When the Sc-Rh compound ScRh4 (I4/m) is calculated with GGA-PBEsol, the elastic constant C33 is 318.5 GPa, the elastic constant C44 is 141.4 GPa, the Poisson's ratio (Hill average) is 0.286, the longitudinal speed of sound in a polycrystal is 5.863 km/s, the transverse speed of sound in a polycrystal is 3.208 km/s and the elastic Debye temperature is 437.7 K. We ran GGA-PBEsol on the Ca-Zn-Ga compound CaZnGa3 (I-4m2) and found that its elastic constant C33 is 147.2 GPa, its elastic constant C44 is 43.42 GPa, its Poisson's ratio (Hill average) is 0.245, its longitudinal speed of sound in a polycrystal is 4.553 km/s, its transverse speed of sound in a polycrystal is 2.647 km/s and its elastic Debye temperature is 329.2 K. We ran r²SCAN on the Sc-Ir-Pt compound Sc2IrPt3 (R-3m) and found that its elastic constant C33 is 344.2 GPa, its elastic constant C44 is 73.96 GPa, its Poisson's ratio (Hill average) is 0.319, its longitudinal speed of sound in a polycrystal is 4.774 km/s, its transverse speed of sound in a polycrystal is 2.460 km/s and its elastic Debye temperature is 317.9 K. When MgCo3Al2 (P4/mmm) is calculated with GGA-PBEsol, the elastic constant C33 is 244.3 GPa, the elastic constant C44 is 126.8 GPa, the Poisson's ratio (Hill average) is 0.218, the longitudinal speed of sound in a polycrystal is 7.045 km/s, the transverse speed of sound in a polycrystal is 4.229 km/s and the elastic Debye temperature is 610.3 K. We ran GGA-PBEsol on Ag2ZrCl6 (R-3) and found that its elastic constant C33 is 32.02 GPa, its elastic constant C44 is 6.98 GPa, its Poisson's ratio (Hill average) is 0.319, its longitudinal speed of sound in a polycrystal is 2.422 km/s, its transverse speed of sound in a polycrystal is 1.248 km/s and its elastic Debye temperature is 143.5 K. We ran GGA-PBEsol on Zn3V2O8 (zinc vanadium oxide) (R-3m) and found that its elastic constant C33 is 229.9 GPa, its elastic constant C44 is 50.22 GPa, its highest zone-centre vibration of the computed cell is 841.6 cm⁻¹, its Poisson's ratio (Hill average) is 0.334, its longitudinal speed of sound in a polycrystal is 6.338 km/s and its transverse speed of sound in a polycrystal is 3.162 km/s. When the La-Zn-In compound La6ZnIn (I4/mmm) is calculated with GGA-PBEsol, the elastic constant C33 is 42.46 GPa, the elastic constant C44 is 33.81 GPa, the Poisson's ratio (Hill average) is 0.273, the longitudinal speed of sound in a polycrystal is 2.948 km/s, the transverse speed of sound in a polycrystal is 1.648 km/s and the elastic Debye temperature is 174.3 K. We ran GGA-PBEsol on CaAuSb (calcium gold antimonide) (P63mc) and found that its elastic constant C33 is 69.05 GPa, its elastic constant C44 is 40.12 GPa, its Poisson's ratio (Hill average) is 0.282, its longitudinal speed of sound in a polycrystal is 3.610 km/s, its transverse speed of sound in a polycrystal is 1.989 km/s and its elastic Debye temperature is 229.8 K.